{"formula": "ReNiSiP", "sg": "P6₃mc", "xc": "r2SCAN", "K_0 [GPa]": 202}
{"formula": "Hf3Mo2Si4", "sg": "P212121", "xc": "r2SCAN", "K_0 [GPa]": 185}